Relaxed structures from a DFT study of these cases:
- N on Si's site with added H near the interface of Si2N2O on Si(001)
- N on Si's site near the interface of Si2N2O on Si(001)

They can include metastable forms and reference structures, such as a clean host or a free molecule. Learned potentials proposed many of the starting structures, and made any amorphous part.

A periodic cell (H9N51O25Si160, charge +2), relaxed in r2SCAN:
245
Lattice="11.5491 0 0 0 11.5491 0 -0.0578 0.2343 28.0609" pbc="T T T"
O 7.357 7.483 0.103
N 11.323 0.234 0.171
N 3.492 3.331 0.37
Si 9.489 3.912 0.707
Si 6.541 11.48 0.659
Si 1.378 0.332 0.886
Si 5.093 3.691 0.923
Si 5.893 7.626 0.858
Si 1.364 7.763 0.906
Si 9.7 0.092 0.976
Si 10.475 7.798 0.994
Si 2.065 4.022 1.137
Si 5.809 1.796 2.116
Si 9.623 5.857 2.087
Si 5.962 9.634 2.107
Si 1.893 9.797 2.054
Si 9.526 2.059 2.25
Si 5.594 5.701 2.192
Si 9.757 9.662 2.254
Si 1.676 2.081 2.421
Si 1.921 5.975 2.373
Si 3.898 9.735 3.382
Si 3.808 1.885 3.489
Si 7.65 5.787 3.451
Si 7.629 1.96 3.59
Si 11.472 5.753 3.601
Si 7.789 9.595 3.574
Si 0.087 9.725 3.627
Si 11.36 2.011 3.741
Si 3.83 5.902 3.691
Si 3.833 3.854 4.879
Si 7.673 3.908 4.906
Si 7.697 7.67 4.925
Si 11.525 7.731 4.934
Si 3.867 7.866 4.928
Si 3.833 11.566 4.898
Si 7.704 11.553 4.921
Si 11.51 0.049 5.028
Si 11.477 3.921 5.055
Si 1.928 3.852 6.277
Si 5.748 3.894 6.254
Si 9.545 3.886 6.344
Si 1.918 7.741 6.276
Si 9.606 7.696 6.333
Si 5.78 7.76 6.3
Si 1.928 11.585 6.303
Si 5.763 11.575 6.262
Si 9.578 11.561 6.352
Si 5.764 1.969 7.62
Si 1.932 5.783 7.624
Si 5.745 5.797 7.646
Si 1.922 1.954 7.664
Si 9.584 1.956 7.693
Si 9.59 5.767 7.731
Si 9.584 9.639 7.702
Si 1.897 9.654 7.655
Si 5.778 9.68 7.662
Si -0.01 1.96 9.02
Si 3.852 1.974 8.996
Si 7.654 1.966 9.035
Si 0.023 5.718 9.021
Si 3.827 5.765 9.007
Si -0.012 9.647 9.034
Si 3.837 9.644 8.994
Si 7.641 5.748 9.065
Si 7.663 9.67 9.066
Si 0.001 7.668 10.315
Si 3.831 7.698 10.326
Si 3.843 11.594 10.324
Si 3.82 3.857 10.413
Si 7.657 7.704 10.358
Si -0.009 11.603 10.385
Si 7.676 11.624 10.417
Si 0.029 3.815 10.472
Si 7.634 3.818 10.49
Si 9.62 7.681 11.643
Si 5.733 7.621 11.695
Si 1.911 7.666 11.672
Si 1.954 11.618 11.709
Si 5.717 11.566 11.739
Si 9.622 11.627 11.749
Si 9.617 3.85 11.799
Si 1.976 3.796 11.894
Si 5.661 3.776 11.871
Si 1.892 9.644 12.918
Si 9.63 9.617 12.944
Si 5.717 9.577 12.955
Si 5.734 5.748 13.146
Si 1.929 5.814 13.132
Si 9.577 5.828 13.079
Si 9.673 1.953 13.211
Si 2.12 1.82 13.317
Si 5.536 1.811 13.277
Si 7.678 9.511 14.21
N 3.838 1.521 14.315
Si 3.775 9.64 14.263
Si 0.009 9.809 14.274
Si 11.501 5.967 14.404
Si 7.653 1.909 14.546
Si 3.839 5.816 14.536
Si 7.673 5.758 14.485
Si 0.087 2.016 14.721
H 3.825 2.363 14.963
Si 7.672 11.352 15.582
Si 3.797 11.504 15.637
Si 3.762 7.826 15.725
Si 11.515 7.991 15.667
Si 7.582 7.739 15.751
Si 7.801 3.882 15.917
Si 0.053 4.185 15.877
Si 11.43 11.484 15.932
Si 3.805 4.209 16.235
Si 5.806 10.785 16.829
Si 9.551 8.22 16.915
Si 1.846 7.922 17.092
Si 5.622 8.219 17.066
Si 9.368 11.122 17.177
Si 1.829 11.182 17.215
Si 5.886 3.737 17.262
Si 9.752 4.406 17.324
Si 1.817 4.737 17.38
N 1.943 9.526 17.946
O 9.293 1.018 17.988
N 9.094 9.592 18.04
N 1.66 6.392 18.051
N 6.079 2.252 18.273
H 10.099 3.344 18.29
O 5.312 7.315 18.435
O 1.503 3.579 18.518
Si 9.768 6.585 18.485
N 1.968 0.727 18.55
N 6.339 4.747 18.649
Si 6.145 0.552 18.712
N 8.255 7.166 19.093
Si 1.744 2.26 19.415
Si 5.506 6.024 19.435
Si 8.859 1.484 19.476
Si 6.657 3.309 19.523
Si 8.289 8.861 19.48
N 4.858 11.24 19.576
Si 3.325 0.388 19.696
Si 1.105 6.613 19.712
N 11.003 7.07 19.662
Si 1.657 9.512 19.667
N 7.499 0.507 19.85
H 7.909 6.688 19.921
O 6.806 9.414 19.899
N 3.386 2.091 19.959
N 8.258 3.043 19.961
N 4.113 5.175 19.997
O 0.067 9.681 19.973
N 2.101 7.97 20.336
O 10.136 1.191 20.429
N 2.5 10.694 20.587
Si 4.128 3.449 20.669
Si 10.838 8.448 20.715
Si 5.512 10.042 20.733
N 1.339 5.356 20.788
O 6.274 6.521 20.837
N 0.818 2.517 20.928
O 5.721 3.16 20.857
N 9.218 8.824 20.938
Si 3.002 5.507 21.245
N 4.724 8.627 21.424
Si 7.496 0.368 21.576
Si 10.856 2.088 21.582
Si 8.45 3.298 21.68
O 10.062 3.521 21.777
Si 1.339 3.934 21.783
Si 3.075 8.169 21.808
N 3.057 3.912 21.873
N 6.026 11.171 21.966
H 7.712 4.476 22.113
Si 5.902 7.49 22.116
O -0.024 8.255 22.177
Si 2.419 10.82 22.27
N 8.713 11.009 22.328
N 8.043 1.801 22.476
N 3.052 6.62 22.516
Si 8.678 9.327 22.484
O 3.614 0.225 22.692
N 7.157 8.522 22.748
O 1.069 11.45 22.842
N 2.597 9.303 22.983
Si 5.132 0.353 23.204
N 10.752 1.45 23.209
Si 9.137 0.744 23.4
N 5.175 2.063 23.384
H 6.052 2.564 23.415
N 0.806 4.286 23.434
N 5.376 6.418 23.467
H 6.763 8.889 23.616
Si 11.098 8.106 23.739
Si 0.811 1.112 23.889
O 7.938 6.088 23.859
N 10.532 6.526 23.924
N 9.728 9.151 23.913
N 2.201 2.147 23.957
Si 3.77 6.001 23.99
Si 3.876 2.631 24.298
N 3.495 4.339 24.44
Si 11.313 5.127 24.416
Si 6.52 5.991 24.612
Si 2.197 9.394 24.641
Si 1.89 3.701 24.664
Si 9.206 5.971 24.81
N 0.881 8.247 24.838
N 5.395 11.369 24.8
N 8.519 11.588 24.898
N 9.866 4.378 25.007
H 1.791 10.731 24.955
H 5.202 10.422 25.099
O 6.542 4.49 25.229
Si 9.201 10.055 25.279
N 3.201 6.806 25.411
O 0.562 0.744 25.454
O 3.455 9.318 25.743
O 6.428 7.132 25.78
N 0.66 5.559 25.874
Si 1.504 7.009 25.869
N 4.123 2.088 25.969
Si 5.409 0.98 26.061
N 6.854 1.964 26.146
O 8.075 9.216 26.118
O 8.917 6.709 26.233
N 9.786 1.758 26.331
N 1.631 3.263 26.334
O 10.407 10.511 26.286
Si 8.252 0.996 26.358
Si 9.754 3.456 26.433
Si 10.971 0.497 26.537
Si 6.867 3.634 26.593
Si 7.699 7.724 26.6
Si 3.548 7.962 26.649
Si 2.934 2.442 27.136
Si 0.789 4.441 27.249
N 8.362 3.899 27.36
N 1.982 7.69 27.393
O 5.444 11.658 27.453
O 5.774 4.228 27.587
H 10.018 8.171 27.643
N 10.782 3.996 27.691
O 4.706 8.026 27.743
O 2.4 1.023 27.79
N 8.14 0.29 28.005

A periodic cell (H9N51O25Si160), relaxed in r2SCAN:
245
Lattice="11.5491 0 0 0 11.5491 0 -0.0578 0.2343 28.0609" pbc="T T T"
O 7.358 7.474 0.11
N 11.324 0.235 0.171
N 3.499 3.333 0.363
Si 9.49 3.911 0.716
Si 6.536 11.483 0.672
Si 1.38 0.334 0.892
Si 5.1 3.699 0.92
Si 5.893 7.628 0.869
Si 1.364 7.768 0.912
Si 9.698 0.098 0.983
Si 10.479 7.805 0.986
Si 2.073 4.023 1.143
Si 1.898 9.808 2.036
Si 5.815 1.808 2.101
Si 9.623 5.867 2.069
Si 5.963 9.642 2.096
Si 9.525 2.061 2.245
Si 5.587 5.706 2.184
Si 9.756 9.671 2.241
Si 1.672 2.084 2.411
Si 1.923 5.979 2.365
Si 7.649 5.805 3.436
Si 3.899 9.752 3.372
Si 3.809 1.911 3.479
Si 7.626 1.983 3.585
Si 11.471 5.765 3.587
Si 7.791 9.611 3.561
Si 0.089 9.742 3.607
Si 11.357 2.034 3.736
Si 3.828 5.922 3.686
Si 3.836 3.874 4.862
Si 7.677 3.93 4.887
Si 7.693 7.694 4.897
Si 11.529 7.755 4.898
Si 3.87 7.89 4.906
Si 3.832 11.587 4.877
Si 7.704 11.573 4.901
Si 11.51 0.067 5.003
Si 11.476 3.94 5.039
Si 5.75 3.929 6.237
Si 1.917 7.772 6.247
Si 5.764 11.599 6.243
Si 1.926 0.06 6.281
Si 1.928 3.885 6.257
Si 9.545 3.926 6.33
Si 9.61 7.734 6.289
Si 5.783 7.79 6.277
Si 9.58 11.584 6.33
Si 1.923 1.986 7.634
Si 5.77 2 7.591
Si 1.934 5.821 7.592
Si 5.749 5.836 7.619
Si 1.891 9.679 7.629
Si 5.78 9.704 7.639
Si 9.586 1.986 7.659
Si 9.594 5.826 7.687
Si 9.584 9.659 7.675
Si -0.012 1.992 8.987
Si 3.853 2.011 8.965
Si 7.661 1.997 9.003
Si 0.017 5.785 8.981
Si 3.827 5.821 8.971
Si 7.657 5.818 9.023
Si -0.015 9.677 9.013
Si 3.834 9.671 8.964
Si 7.667 9.698 9.044
Si 0.01 7.709 10.318
Si 3.829 7.738 10.314
Si 3.846 11.623 10.282
Si -0.014 0.085 10.353
Si 7.684 0.102 10.385
Si 0.008 3.881 10.403
Si 3.824 3.917 10.359
Si 7.67 3.885 10.412
Si 7.65 7.745 10.358
Si 9.62 7.716 11.638
Si 1.95 0.125 11.66
Si 9.623 0.108 11.729
Si 1.926 7.736 11.685
Si 5.718 7.686 11.701
Si 5.723 11.613 11.69
Si 1.936 3.89 11.79
Si 5.715 3.87 11.754
Si 9.622 3.877 11.765
Si 1.906 9.729 12.93
Si 9.631 9.651 12.942
Si 5.71 9.645 12.961
Si 5.502 1.938 13.106
Si 5.728 5.783 13.123
Si 9.583 5.846 13.062
Si 1.939 5.855 13.114
Si 2.175 1.948 13.158
Si 9.669 1.978 13.196
N 3.851 1.843 13.865
Si 7.671 9.534 14.202
Si 3.78 9.684 14.298
Si 0.009 9.827 14.272
Si 11.507 5.978 14.388
Si 7.605 1.934 14.491
Si 3.844 5.787 14.545
Si 7.672 5.76 14.458
Si 0.14 2.045 14.663
H 3.843 2.386 14.746
Si 7.657 11.374 15.576
Si 7.61 7.736 15.725
Si 3.77 7.812 15.739
Si -0.014 7.998 15.657
Si 7.781 3.878 15.895
Si 0.057 4.188 15.861
Si 11.455 11.513 15.92
Si 3.821 11.249 15.98
Si 3.793 4.146 16.238
Si 9.565 8.228 16.906
Si 5.904 10.669 16.933
Si 1.836 7.891 17.105
Si 5.663 8.153 17.07
Si 9.37 11.138 17.156
Si 5.875 3.718 17.259
Si 9.741 4.409 17.288
Si 1.786 11.12 17.288
Si 1.817 4.709 17.379
O 9.291 1.014 18.006
N 1.875 9.467 18.003
N 9.101 9.605 18.041
N 1.651 6.363 18.069
N 6.085 2.219 18.279
H 10.061 3.353 18.272
O 5.327 7.272 18.448
O 1.482 3.552 18.526
Si 9.769 6.588 18.465
N 1.92 0.685 18.611
Si 6.154 0.524 18.739
N 6.345 4.715 18.664
N 8.256 7.172 19.081
Si 1.726 2.237 19.427
Si 5.514 5.987 19.447
Si 8.858 1.467 19.493
Si 6.655 3.277 19.526
Si 8.293 8.865 19.475
N 4.851 11.233 19.609
Si 3.309 0.366 19.718
Si 1.095 6.587 19.718
N 10.995 7.054 19.676
Si 1.638 9.475 19.712
N 7.503 0.49 19.882
H 7.909 6.692 19.906
O 6.807 9.4 19.926
N 3.371 2.072 19.966
N 8.255 3.022 19.982
N 4.115 5.152 20.015
O 0.058 9.672 20.044
N 2.092 7.937 20.369
O 10.133 1.175 20.452
N 2.508 10.654 20.615
Si 4.123 3.426 20.674
Si 10.825 8.418 20.737
N 1.336 5.333 20.803
O 6.279 6.497 20.85
Si 5.508 10.026 20.75
O 5.714 3.127 20.861
N 0.811 2.5 20.95
N 9.206 8.803 20.95
Si 2.998 5.486 21.255
N 4.723 8.606 21.441
Si 7.495 0.351 21.599
Si 10.85 2.076 21.601
Si 8.44 3.278 21.696
O 10.052 3.506 21.801
Si 1.339 3.915 21.796
Si 3.072 8.145 21.826
N 3.056 3.89 21.885
N 6.027 11.149 21.99
H 7.698 4.452 22.132
Si 5.904 7.471 22.122
O -0.035 8.217 22.198
Si 2.418 10.795 22.291
N 8.715 10.992 22.346
N 8.038 1.784 22.501
N 3.051 6.595 22.531
Si 8.674 9.309 22.494
O 3.611 0.2 22.719
N 7.155 8.501 22.764
O 1.069 11.431 22.858
N 2.593 9.278 23.003
Si 5.131 0.336 23.221
N 10.751 1.433 23.226
Si 9.136 0.728 23.42
N 5.171 2.046 23.392
H 6.049 2.546 23.424
N 0.805 4.27 23.447
N 5.377 6.4 23.475
H 6.765 8.856 23.639
Si 11.092 8.087 23.758
Si 0.81 1.097 23.901
O 7.942 6.075 23.866
N 10.53 6.508 23.942
N 9.724 9.133 23.926
N 2.199 2.133 23.966
Si 3.772 5.984 24.001
Si 3.874 2.616 24.307
Si 11.313 5.111 24.431
N 3.495 4.324 24.451
Si 6.523 5.975 24.617
Si 1.889 3.686 24.676
Si 2.191 9.375 24.658
Si 9.205 5.951 24.824
N 5.396 11.358 24.816
N 0.875 8.23 24.856
N 8.512 11.572 24.911
N 9.867 4.359 25.015
H 1.779 10.71 24.97
H 5.202 10.412 25.119
O 6.548 4.471 25.223
Si 9.198 10.042 25.291
N 3.204 6.794 25.417
O 0.564 0.728 25.464
O 3.454 9.307 25.75
O 6.431 7.113 25.787
N 0.662 5.544 25.883
Si 1.507 6.993 25.882
N 4.123 2.079 25.974
Si 5.409 0.973 26.073
N 6.853 1.956 26.148
O 8.072 9.197 26.122
O 8.915 6.69 26.244
N 9.785 1.744 26.326
N 1.629 3.249 26.342
O 10.41 10.498 26.287
Si 8.249 0.985 26.373
Si 9.754 3.439 26.444
Si 10.972 0.486 26.548
Si 6.868 3.625 26.597
Si 7.699 7.708 26.611
Si 3.549 7.951 26.658
Si 2.937 2.437 27.148
Si 0.791 4.427 27.263
N 8.362 3.887 27.363
N 1.987 7.679 27.398
O 5.441 11.651 27.459
O 5.774 4.241 27.575
H 10.028 8.181 27.632
N 10.782 3.985 27.694
O 4.716 8.026 27.738
O 2.404 1.014 27.788
N 8.136 0.288 28.005

A periodic cell (H9N51O25Si160, charge -1, net moment 1 μB), relaxed in r2SCAN:
245
Lattice="11.5491 0 0 0 11.5491 0 -0.0578 0.2343 28.0609" pbc="T T T"
O 7.357 7.48 0.101
N 11.331 0.23 0.163
N 3.506 3.327 0.357
Si 9.499 3.908 0.72
Si 6.542 11.482 0.666
Si 1.389 0.33 0.884
Si 5.106 3.693 0.922
Si 5.893 7.627 0.865
Si 1.375 7.764 0.912
Si 9.706 0.092 0.979
Si 10.488 7.797 0.995
Si 2.081 4.016 1.139
Si 1.912 9.804 2.035
Si 5.824 1.801 2.103
Si 9.636 5.858 2.084
Si 5.974 9.637 2.1
Si 9.536 2.052 2.248
Si 5.596 5.701 2.186
Si 9.768 9.666 2.249
Si 1.684 2.075 2.408
Si 1.939 5.971 2.364
Si 7.657 5.794 3.449
Si 3.91 9.742 3.381
Si 3.819 1.899 3.485
Si 7.637 1.968 3.59
Si 11.493 5.755 3.596
Si 7.801 9.597 3.574
Si 0.108 9.735 3.613
Si 11.374 2.023 3.739
Si 3.84 5.91 3.693
Si 3.849 3.86 4.872
Si 7.687 3.913 4.898
Si 0.013 7.745 4.908
Si 7.707 7.676 4.92
Si 3.885 7.876 4.918
Si 3.845 11.577 4.889
Si 7.718 11.56 4.915
Si 11.531 0.057 5.014
Si 11.496 3.925 5.047
Si 1.945 3.867 6.277
Si 5.76 3.909 6.252
Si 9.563 3.904 6.335
Si 9.645 7.71 6.294
Si 1.944 7.756 6.277
Si 5.788 7.772 6.303
Si 1.944 11.597 6.302
Si 5.776 11.584 6.261
Si 9.601 11.569 6.341
Si 5.783 1.982 7.616
Si 1.965 5.795 7.623
Si 5.759 5.81 7.644
Si 1.944 1.971 7.664
Si 9.611 1.97 7.677
Si 9.639 5.798 7.695
Si 9.608 9.635 7.675
Si 1.919 9.669 7.659
Si 5.784 9.692 7.665
Si 0.009 1.967 9.021
Si 3.871 1.991 9.006
Si 7.683 1.986 9.017
Si 0.055 5.72 9.02
Si 3.847 5.771 9.028
Si 7.695 5.817 9.008
Si 0.001 9.643 9.024
Si 3.85 9.675 9.023
Si 7.693 9.681 9.04
Si 0.015 7.664 10.318
Si 3.84 7.712 10.337
Si 3.854 3.86 10.446
Si 7.724 3.901 10.394
Si 7.662 7.732 10.358
Si -0.003 11.597 10.369
Si 3.856 11.633 10.366
Si 7.697 11.627 10.383
Si 0.094 3.819 10.488
Si 9.628 7.701 11.643
Si 1.92 7.641 11.685
Si 5.737 7.689 11.713
Si 1.927 11.613 11.723
Si 5.77 11.637 11.735
Si 9.629 11.639 11.734
Si 5.803 3.889 11.763
Si 9.657 3.876 11.776
Si 2.015 3.721 11.964
Si 1.882 9.627 12.914
Si 9.623 9.636 12.949
Si 5.698 9.652 12.971
Si 5.888 1.993 13.11
Si 1.969 5.781 13.146
Si 5.751 5.792 13.142
Si 9.597 5.844 13.079
Si 9.697 1.972 13.188
Si 1.994 1.71 13.441
Si 7.661 9.548 14.208
Si 3.746 9.613 14.281
Si -0.003 9.804 14.275
Si -0.026 5.96 14.4
Si 7.767 1.956 14.527
Si 7.688 5.785 14.484
N 3.276 1.298 14.603
Si 3.872 5.765 14.574
Si -0.006 2.018 14.716
H 3.5 2.183 15.124
Si 7.622 11.392 15.581
Si 3.758 7.787 15.708
Si 7.577 7.771 15.745
Si -0.026 7.985 15.668
Si 3.584 11.448 15.666
Si 7.803 3.904 15.92
Si 0.055 4.181 15.884
Si 11.383 11.479 15.941
Si 3.79 4.07 16.184
Si 5.712 10.825 16.783
Si 9.546 8.226 16.908
Si 5.604 8.237 17.048
Si 1.843 7.892 17.09
Si 5.849 3.76 17.231
Si 1.782 11.123 17.232
Si 9.319 11.124 17.158
Si 9.751 4.422 17.314
Si 1.865 4.71 17.358
O 9.286 1.021 17.989
N 1.896 9.477 17.981
N 1.659 6.367 18.06
N 9.085 9.597 18.054
N 6.067 2.259 18.27
H 10.072 3.367 18.301
O 5.306 7.331 18.439
O 1.499 3.573 18.529
Si 9.758 6.589 18.466
N 1.934 0.697 18.571
N 6.335 4.755 18.649
Si 6.12 0.554 18.68
N 8.249 7.163 19.097
Si 1.729 2.243 19.401
Si 5.495 6.027 19.415
Si 8.837 1.482 19.465
Si 6.641 3.314 19.504
Si 8.281 8.858 19.47
N 4.844 11.237 19.58
Si 3.305 0.372 19.686
Si 1.092 6.594 19.696
N 10.994 7.067 19.665
Si 1.641 9.487 19.682
N 7.479 0.501 19.842
H 7.909 6.68 19.924
O 6.801 9.405 19.921
N 3.367 2.075 19.964
N 8.239 3.038 19.966
N 4.102 5.176 19.997
O 0.061 9.684 20.03
O 10.107 1.19 20.437
N 2.088 7.948 20.355
Si 4.114 3.444 20.65
N 2.503 10.669 20.598
Si 10.826 8.43 20.72
Si 5.496 10.041 20.722
O 5.706 3.161 20.849
N 1.323 5.351 20.799
O 6.255 6.517 20.836
N 0.801 2.509 20.933
N 9.206 8.81 20.944
Si 2.989 5.501 21.239
N 4.712 8.627 21.435
Si 7.483 0.36 21.561
Si 10.839 2.088 21.578
Si 8.428 3.288 21.674
O 10.04 3.517 21.789
Si 1.331 3.926 21.775
Si 3.064 8.156 21.809
N 3.048 3.903 21.867
N 6.016 11.161 21.967
H 7.691 4.46 22.123
Si 5.893 7.488 22.107
O -0.038 8.227 22.187
Si 2.412 10.804 22.272
N 8.697 11.001 22.327
N 8.025 1.792 22.477
N 3.047 6.607 22.52
Si 8.666 9.318 22.479
O 3.603 0.197 22.732
N 7.151 8.507 22.758
O 1.063 11.439 22.845
N 2.579 9.286 22.989
Si 5.131 0.34 23.205
N 10.74 1.441 23.206
Si 9.122 0.737 23.395
N 5.168 2.049 23.38
H 6.041 2.558 23.375
N 0.801 4.278 23.437
N 5.373 6.411 23.468
H 6.762 8.861 23.633
Si 11.089 8.096 23.745
Si 0.8 1.107 23.881
O 7.941 6.081 23.861
N 10.528 6.516 23.938
N 9.72 9.144 23.913
N 2.195 2.139 23.955
Si 3.769 5.991 23.986
Si 3.871 2.62 24.291
N 3.494 4.329 24.438
Si 11.313 5.118 24.424
Si 6.52 5.987 24.608
Si 2.187 9.382 24.644
Si 1.888 3.691 24.661
Si 9.204 5.958 24.818
N 0.871 8.236 24.848
N 5.409 11.365 24.803
N 8.515 11.584 24.899
N 9.866 4.368 25.014
H 1.774 10.715 24.965
H 5.214 10.419 25.106
O 6.551 4.487 25.227
Si 9.198 10.053 25.276
O 0.558 0.739 25.447
N 3.201 6.797 25.409
O 3.453 9.31 25.738
O 6.431 7.129 25.776
N 0.659 5.552 25.88
Si 1.505 7 25.874
N 4.125 2.081 25.96
Si 5.415 0.979 26.06
N 6.859 1.965 26.144
O 8.076 9.208 26.116
O 8.913 6.698 26.238
N 9.788 1.752 26.327
N 1.635 3.257 26.332
O 10.409 10.505 26.276
Si 8.253 0.991 26.365
Si 9.758 3.447 26.442
Si 10.974 0.491 26.539
Si 6.873 3.633 26.595
Si 7.698 7.719 26.603
Si 3.549 7.955 26.648
Si 2.941 2.438 27.136
Si 0.797 4.431 27.257
N 8.367 3.893 27.366
N 1.988 7.684 27.392
O 5.449 11.657 27.449
O 5.778 4.24 27.578
H 10.034 8.17 27.642
N 10.788 3.988 27.693
O 4.713 8.027 27.734
O 2.405 1.015 27.774
N 8.143 0.287 27.999

A periodic cell (H9N51O25Si160, charge +1, net moment 1 μB), relaxed in r2SCAN:
245
Lattice="11.5491 0 0 0 11.5491 0 -0.0578 0.2343 28.0609" pbc="T T T"
O 7.355 7.48 0.101
N 11.323 0.233 0.169
N 3.494 3.326 0.37
Si 9.491 3.91 0.713
Si 6.539 11.478 0.663
Si 1.378 0.329 0.888
Si 5.096 3.69 0.925
Si 5.891 7.624 0.861
Si 1.365 7.761 0.911
Si 9.699 0.089 0.98
Si 10.478 7.793 0.997
Si 2.067 4.016 1.143
Si 5.812 1.794 2.11
Si 9.625 5.853 2.088
Si 5.966 9.631 2.104
Si 1.895 9.795 2.053
Si 9.527 2.052 2.249
Si 5.592 5.698 2.189
Si 9.757 9.659 2.253
Si 1.675 2.074 2.419
Si 1.924 5.97 2.372
Si 3.901 9.727 3.385
Si 3.809 1.882 3.489
Si 7.649 5.781 3.451
Si 7.628 1.954 3.592
Si 11.475 5.744 3.601
Si 7.792 9.584 3.577
Si 0.087 9.715 3.629
Si 11.36 2.005 3.745
Si 3.831 5.896 3.693
Si 3.837 3.847 4.877
Si 7.675 3.901 4.903
Si 7.698 7.661 4.925
Si 11.528 7.721 4.933
Si 3.871 7.858 4.928
Si 7.705 11.546 4.92
Si 3.833 11.56 4.895
Si 11.51 0.042 5.027
Si 11.48 3.913 5.056
Si 1.932 3.842 6.277
Si 5.75 3.885 6.255
Si 9.546 3.876 6.345
Si 1.922 7.728 6.277
Si 5.783 7.746 6.304
Si 9.609 7.674 6.335
Si 1.929 11.573 6.303
Si 5.765 11.564 6.263
Si 9.58 11.547 6.355
Si 5.768 1.96 7.62
Si 1.937 5.771 7.627
Si 1.926 1.946 7.663
Si 9.586 1.948 7.692
Si 9.593 5.748 7.743
Si 5.749 5.785 7.651
Si 1.897 9.641 7.655
Si 9.585 9.616 7.697
Si 5.778 9.667 7.662
Si -0.008 1.942 9.018
Si 7.657 1.947 9.036
Si 3.856 1.958 8.999
Si 0.033 5.692 9.032
Si 3.832 5.748 9.012
Si -0.012 9.625 9.032
Si 3.838 9.63 8.996
Si 7.64 5.721 9.078
Si 7.668 9.645 9.063
Si 0.002 7.646 10.32
Si 3.832 7.684 10.329
Si 3.847 11.579 10.328
Si 3.827 3.844 10.419
Si 7.655 7.683 10.365
Si -0.009 11.583 10.375
Si 7.684 11.599 10.408
Si 0.047 3.788 10.489
Si 7.628 3.789 10.508
Si 9.621 7.666 11.648
Si 1.915 7.647 11.677
Si 5.732 7.595 11.703
Si 5.735 11.547 11.729
Si 1.946 11.611 11.699
Si 9.628 11.617 11.745
Si 9.624 3.83 11.803
Si 1.999 3.746 11.918
Si 5.651 3.718 11.898
Si 1.897 9.638 12.909
Si 9.628 9.609 12.944
Si 5.706 9.562 12.951
Si 5.73 5.712 13.147
Si 1.924 5.785 13.127
Si 9.575 5.812 13.086
Si 9.678 1.938 13.218
Si 5.434 1.741 13.314
Si 2.246 1.76 13.357
N 3.853 1.338 14.176
Si 7.673 9.499 14.202
Si 3.769 9.605 14.272
Si 0.011 9.802 14.267
Si 11.503 5.959 14.41
Si 7.636 1.891 14.532
Si 7.669 5.744 14.492
Si 3.83 5.797 14.531
Si 0.128 2.001 14.713
Si 3.8 11.568 15.521
Si 7.675 11.341 15.58
Si 7.581 7.734 15.749
Si 3.76 7.799 15.721
Si -0.03 7.992 15.667
H 3.295 2.911 15.815
Si 7.806 3.856 15.913
Si 0.055 4.175 15.882
Si 11.434 11.479 15.93
Si 3.772 4.233 16.297
Si 5.78 10.808 16.791
Si 9.551 8.213 16.913
Si 1.848 7.94 17.089
Si 5.618 8.229 17.054
Si 9.371 11.114 17.172
Si 1.852 11.205 17.185
Si 5.898 3.732 17.264
Si 9.753 4.399 17.326
Si 1.79 4.779 17.415
N 1.961 9.546 17.94
O 9.292 1.011 17.987
N 9.096 9.588 18.043
N 1.646 6.421 18.073
N 6.072 2.253 18.279
H 10.095 3.34 18.299
O 5.307 7.317 18.427
N 1.974 0.74 18.54
O 1.492 3.595 18.533
Si 9.762 6.587 18.487
N 6.336 4.752 18.647
Si 6.142 0.547 18.696
N 8.249 7.166 19.1
Si 1.743 2.267 19.413
Si 5.505 6.031 19.43
Si 8.856 1.483 19.471
Si 6.652 3.313 19.523
Si 8.285 8.863 19.476
N 4.856 11.246 19.573
Si 3.325 0.398 19.687
Si 1.091 6.633 19.725
N 10.989 7.079 19.677
Si 1.658 9.529 19.656
N 7.495 0.506 19.846
H 7.908 6.692 19.932
O 6.801 9.416 19.898
N 3.384 2.101 19.961
N 8.252 3.042 19.961
N 4.108 5.185 19.995
O 0.066 9.691 19.965
N 2.093 7.988 20.341
O 10.131 1.196 20.43
N 2.496 10.709 20.585
Si 4.124 3.46 20.667
Si 10.832 8.464 20.713
Si 5.508 10.049 20.728
N 1.333 5.369 20.795
O 6.267 6.526 20.836
N 0.815 2.523 20.931
O 5.717 3.175 20.859
N 9.211 8.838 20.937
Si 2.997 5.518 21.242
N 4.72 8.635 21.423
Si 7.492 0.373 21.572
Si 10.852 2.094 21.581
Si 8.445 3.3 21.676
O 10.057 3.526 21.776
Si 1.336 3.943 21.783
Si 3.071 8.18 21.808
N 3.053 3.923 21.872
N 6.022 11.176 21.964
H 7.71 4.481 22.109
Si 5.897 7.496 22.113
O -0.03 8.274 22.178
Si 2.416 10.83 22.267
N 8.708 11.015 22.33
N 8.038 1.806 22.475
N 3.05 6.63 22.515
Si 8.672 9.333 22.483
O 3.611 0.232 22.695
N 7.154 8.524 22.749
O 1.066 11.458 22.842
N 2.594 9.313 22.983
Si 5.13 0.359 23.203
N 10.747 1.456 23.209
Si 9.131 0.75 23.402
N 5.171 2.069 23.383
H 6.049 2.569 23.418
N 0.804 4.292 23.435
N 5.374 6.421 23.465
H 6.766 8.877 23.625
Si 11.094 8.113 23.739
Si 0.807 1.119 23.889
O 7.937 6.09 23.854
N 10.532 6.531 23.922
N 9.721 9.155 23.913
N 2.198 2.154 23.957
Si 3.768 6.007 23.989
Si 3.873 2.634 24.3
N 3.494 4.344 24.44
Si 11.313 5.133 24.419
Si 6.52 5.995 24.609
Si 2.194 9.4 24.642
Si 1.889 3.707 24.667
Si 9.204 5.975 24.807
N 0.878 8.251 24.837
N 5.396 11.375 24.797
N 8.514 11.594 24.899
N 9.866 4.383 25.007
H 1.783 10.735 24.958
H 5.21 10.426 25.096
O 6.544 4.494 25.228
Si 9.197 10.061 25.28
N 3.2 6.812 25.408
O 0.559 0.75 25.453
O 3.452 9.323 25.742
O 6.428 7.138 25.775
N 0.662 5.561 25.875
Si 1.503 7.014 25.87
N 4.121 2.089 25.968
Si 5.409 0.983 26.062
N 6.853 1.969 26.145
O 8.072 9.22 26.118
O 8.915 6.714 26.228
N 9.785 1.762 26.328
N 1.632 3.265 26.335
O 10.407 10.514 26.279
Si 8.251 1 26.365
Si 9.753 3.46 26.435
Si 10.97 0.501 26.54
Si 6.866 3.638 26.595
Si 7.697 7.728 26.6
Si 3.546 7.967 26.65
Si 2.933 2.441 27.14
Si 0.791 4.442 27.255
N 8.362 3.902 27.361
N 1.982 7.693 27.393
O 5.446 11.656 27.45
O 5.77 4.233 27.583
H 10.022 8.168 27.645
N 10.782 4 27.69
O 4.707 8.028 27.739
O 2.396 1.019 27.784
N 8.139 0.291 28.002
